Calculated properties

Ag2CdGeSe4 (Pna21), (100) surface
functional: r2SCAN meta-GGA
surface energy γ: 0.2 J/m^2

Sr₂Sc₂Sn₂O (strontium scandium tin oxide) (I4/mmm)
functional: r2SCAN meta-GGA
volume per atom: 25 Å^3/atom

hexagonal YGaO₃ (P6₃cm)
functional: HSE06 hybrid DFT
theoretical minimum direct band gap: 4.82 eV

TiW3 (Immm)
functional: r²SCAN, from the Fermi surface
average Drude plasma frequency: 5.71 eV

Pm2SCl2 (R-3m)
functional: rev-vdW-DF2
remark: 4f levels left out
theoretical E_gap: 0.0 eV

MnPt₂Se₆ (manganese platinum selenide) (C2/m)
functional: r2SCAN meta-GGA
remark: the magnetic order is undecided
largest atomic magnetic moment: 3.74 Bohr magnetons
saturation magnetic polarisation Js: 0.21 T
Fermi-level spin polarization magnitude: 51 %
energy change from FM to the most stable non-FM ordering: 4 meV per magnetic atom

MgCuAs (P4/nmm)
functional: Meep, on r²SCAN with the gap of HSE06
extinction ratio of the wire grid at 193 nm: 20.3 dB
wire-grid transmittance T at λ = 193 nm: 35 %

Ba₃Mo₂O₇ (barium molybdenum oxide) (I4/mmm)
functional: r²SCANh
theoretical E_gap: 1.1 eV